DFT results

Q: What does r²SCAN+rVV10 with HSE06 band edges give for the hexagonal perovskite Ba$_5$Ta$_4$O$_{15}$ (0001)/orthorhombic FeP$_2$ (001) interface?
A: The valence offset (film less substrate) is -2.56 eV and the conduction offset (film less substrate) is 0.175 eV.

Task: estimate the r²SCAN+rVV10 with HSE06 band edges result for R-3 ZnPdF6(0001) on P42/mnm SnO2(100).
Answer: valence offset (film less substrate) 0.661 eV and conduction offset (film less substrate) 1.71 eV

Task: estimate the r²SCAN+rVV10 with HSE06 band edges result for P4/nmm Ba2OTe(001) on I41/a ZrGeO4(001).
Answer: valence offset (film less substrate) 3.51 eV and conduction offset (film less substrate) 0.103 eV

Task: estimate the r²SCAN+rVV10 with HSE06 band edges result for the orthorhombic RuSb$_2$ (110)/tetragonal AlInP$_2$ (112) [zincblende (110)] interface.
Answer: valence offset (film less substrate) 0.354 eV and conduction offset (film less substrate) -1.31 eV

Q: What does r²SCAN+rVV10 with HSE06 band edges give for Fm-3m NdN(100) on I-42d CuGaS2(101), fit 2 (remark: 4f levels left out)?
A: The valence offset (film less substrate) is 0.876 eV and the conduction offset (film less substrate) is -0.813 eV.

Q: What does r²SCAN+rVV10 with HSE06 band edges give for the tetragonal Zn$_3$P$_2$ (100)/cubic BP (110) interface?
A: The valence offset (film less substrate) is 0.415 eV and the conduction offset (film less substrate) is -0.364 eV.

Q: What does r²SCAN+rVV10 with HSE06 band edges give for the orthorhombic Pb$_2$OClF (010)/tetragonal Ba$_2$OTe (001) interface?
A: The valence offset (film less substrate) is -2.57 eV and the conduction offset (film less substrate) is -1.65 eV.

Task: estimate the r²SCAN+rVV10 with HSE06 band edges result for the cubic HfPdSn (110)/rhombohedral TlSbTe$_2$ (10$\bar{1}$4) interface.
Answer: valence offset (film less substrate) -0.294 eV and conduction offset (film less substrate) 0.176 eV